DFT results

- Cl2 Cs1 F1 in P4/mmm: r2SCAN+rVV10 shear modulus of elasticity 6.7 GPa, Young's modulus E 18.2 GPa
- L10 CoPt: r2SCAN meta-GGA shear modulus of elasticity 98 GPa, Young's modulus E 258 GPa; vs measured: CoPt (phase not stated): Young's modulus 196.13 GPa (tempered after quenching, partly ordered)
- double perovskite NaBa₂ReO₆: r2SCAN meta-GGA shear modulus of elasticity 53 GPa, Young's modulus E 135 GPa
- Ag1 O3 P1 in P2₁/c, spin-unpolarized: r2SCAN+rVV10 shear modulus of elasticity 10 GPa, Young's modulus E 26.9 GPa
- PrAgSn in P63mc: r2SCAN meta-GGA shear modulus of elasticity 41 GPa, Young's modulus E 104 GPa
- Cl2 H1 Na1 in C2/m: r2SCAN+rVV10 shear modulus of elasticity 6.6 GPa, Young's modulus E 17.2 GPa
- Ba2 Ca1 Mo1 O6 in Fm3̄m: r2SCAN+rVV10 shear modulus of elasticity 72 GPa, Young's modulus E 181 GPa
- Ca1 Er1 Mg2 in Fm3̄m: r2SCAN meta-GGA shear modulus of elasticity 20.4 GPa, Young's modulus E 51.7 GPa